Simulation summary

hybrid DFT (HSE06) gives a substitutional tin impurity at the hafnium site (SnHf) in monoclinic hafnium dioxide in P2₁/c (in its lowest form at each charge) (remark: not checked against measurements) a (-2/0) thermodynamic transition level above the valence band edge of 4.54 eV, a d(ET − EV)/dp, 0/-2 level of 47 meV/GPa and a ∂(E_CBM − ε(0/-2))/∂P of -46 meV/GPa.

r²SCAN with HSE06 band edges predicts that C on O's site in α-Al2O3 in R-3c (remark: the host's gap may be too narrow) has a (-1/0) thermodynamic transition level above the valence band edge of 3.93 eV, a (-1/0) thermodynamic transition level below the conduction band edge of 4.18 eV, a (-2/-1) thermodynamic transition level above the valence band edge of 5.85 eV and a (-2/-1) thermodynamic transition level below the conduction band edge of 2.26 eV.

HISS predicts that a substitutional vanadium impurity at the silicon site in 4H-carborundum in P6₃mc (on the quasi-cubic site of Si, net spin 0 μB at charge +1 and 1 μB at charge 0) (remark: this method missed its lab check) has a (0/+1) thermodynamic transition level above the valence band edge of 1.00 eV and a (0/+1) thermodynamic transition level below the conduction band edge of 2.68 eV.

In the lab, Ge (Fd-3m) shows a defect level above the valence band of 0.22 eV (single crystal, for Se, double donor, singly ionised Se+ level, Fermi level spectroscopy) and a defect level below the conduction band of 268.2 meV, or 0.2682 eV (for Se, double donor, neutral Se0 ground state A1). DFT (r2SCAN) gives Se on Ge's site in diamond-cubic Ge in Fd-3m (net spin 0 μB at charge +2 and 1 μB at charge +1) (remark: this method missed its lab check) a (+1/+2) thermodynamic transition level above the valence band edge of 0.04 eV and a (+1/+2) thermodynamic transition level below the conduction band edge of 0.40 eV.

hybrid DFT (HSE06) gives an interstitial titanium atom (Tiᵢ) in β-trisilicon tetranitride in P6₃/m (net spin 2 μB at charge +2 and 3 μB at charge +1) a (+1/+2) thermodynamic transition level above the valence band edge of 2.77 eV and a (+1/+2) thermodynamic transition level below the conduction band edge of 2.99 eV.

dielectric-dependent range-separated hybrid r²SCAN predicts that adjacent Se vacancies in the same plane of free-standing monolayer 1T-PtSe₂ (remark: such values missed their lab check) has a (-2/-1) thermodynamic transition level above the valence band edge of 2.60 eV, a (-2/-1) thermodynamic transition level below the conduction band edge of -0.12 eV and an absolute (-1/-2) transition level (vacuum level = 0) of -3.84 eV.

G₀W₀@r²SCAN + r²SCAN relaxation energies predicts that a substitutional tungsten impurity at the magnesium site (WMg) in tetragonal magnesium difluoride (remark: spin-orbit coupling matters here, and is left out; less sure for a partly filled d or f shell; an unsure finite-size correction; the carriers may be the host's own; a charge may not be stable; the host's gap may be too narrow; not converged with the cell's size; not checked against measurements) has a (+3/+4) thermodynamic transition level above the valence band edge of 1.78 eV.

hybrid DFT (HSE06) predicts that interstitial N in zinc-blende InAs in F-43m (remark: a lower state may be missing; spin-orbit coupling matters here, and is left out; this method missed its lab check) has a (0/+1) thermodynamic transition level above the valence band edge of 0.27 eV and a (0/+1) thermodynamic transition level below the conduction band edge of 0.16 eV.

hybrid DFT (HSE06) gives Pb on La's site in hexagonal La2O3 in P-3m1 (remark: spin-orbit coupling matters here, and is left out; r2SCAN misplaces the host's 4f levels; the host's gap may be too narrow; this method missed its lab check) a (-1/+1) thermodynamic transition level above the valence band edge of 1.77 eV and a (-1/+1) thermodynamic transition level below the conduction band edge of 3.51 eV.

DD-RSH-CAM gives a substitutional bismuth impurity at the silicon site (BiSi) in disilicon dinitride oxide in Cmc2₁ (remark: spin-orbit coupling matters here, and is left out; a charge may not be stable; an unsure finite-size correction; the carriers may be the host's own; the host's gap may be too wide; this method missed its lab check) a (-5/-4) thermodynamic transition level above the valence band edge of 7.89 eV and a (-5/-4) thermodynamic transition level below the conduction band edge of 0.22 eV.

rev-vdW-DF2 predicts that titanium atom replacing molybdenum in a free-standing 2H-MoSe₂ monolayer (remark: such values missed their lab check) has a (-2/-1) thermodynamic transition level above the valence band edge of 1.36 eV, a (-2/-1) thermodynamic transition level below the conduction band edge of 0.14 eV and an absolute (-1/-2) transition level (vacuum level = 0) of -4.18 eV.

hybrid DFT (HSE06) predicts that an interstitial nickel atom (Niᵢ) in boron nitride in F4̄3m (remark: a lower state may be missing; less sure for a partly filled d or f shell; a charge may not be stable; the host's gap may be too narrow; this method missed its lab check) has a (-2/0) thermodynamic transition level above the valence band edge of 5.51 eV and a (-2/0) thermodynamic transition level below the conduction band edge of 0.28 eV.